{"compound": "triclinic KPuO2(AsO4)", "space_group": "P-1, triclinic", "method": "r2SCAN meta-GGA", "effective density of states in the valence band at room temperature [per cm³]": 7.1e+20, "valence-band separation E_v1 − E_v2 within the VBM spin channel [eV]": 0.02, "splitting between the highest spin-up and highest spin-down valence states [eV]": 0.41}
{"compound": "cubic YNi3Co4O12", "space_group": "Im-3, cubic", "method": "r²SCAN+U", "effective density of states in the valence band at room temperature [per cm³]": 4.7e+20, "valence-band separation E_v1 − E_v2 within the VBM spin channel [eV]": 0.00, "splitting between the highest spin-up and highest spin-down valence states [eV]": 0.01}
{"compound": "cubic Rb4NaPu3O12", "space_group": "Im-3m, cubic", "method": "r2SCAN meta-GGA", "effective density of states in the valence band at room temperature [per cm³]": 1.6e+20, "valence-band separation E_v1 − E_v2 within the VBM spin channel [eV]": 0.08, "splitting between the highest spin-up and highest spin-down valence states [eV]": 0.90}
{"compound": "Bi4(BO3)4(O2)", "space_group": "P-1", "method": "r2SCAN meta-GGA", "effective density of states in the valence band at room temperature [per cm³]": 4.6e+20, "valence-band separation E_v1 − E_v2 within the VBM spin channel [eV]": 0.01, "splitting between the highest spin-up and highest spin-down valence states [eV]": 0.01}